formula; space group; theory; remark; formation energy per atom [eV atom⁻¹]
NiAg₂CuAl₄ intermetallic; P3m1, #156; vdW-DF-C09; doubtful: it includes the strain energy of another functional's geometry; -0.20
ordered Hf₀.₅Zr₀.₅Ni₄As₂; Cmmm, #65; DFT (r2SCAN); -; -0.56